Simulation summary

Calculations on TaMo2CrN4 (tantalum molybdenum chromium nitride) (P3m1, no. 156) (at 3 GPa) with DFT-PBE (remark: doubtful) yield an average DOS within approximately ±0.2 eV of the Fermi level of 0.392 states/eV per atom.
With DFT-PBEsol, we obtain for Li2HgGeO4 (C2221, no. 20) a lattice constant a of 7.534 Å, a b of 8.262 Å, a lattice parameter c of 6.472 Å, a crystallographic density D_x of 5.788 g cm⁻³, a mean distance to the closest neighbouring atom of 1.870 Å and a shortest Hg–neighbor distance in the first coordination shell of 2.197 Å.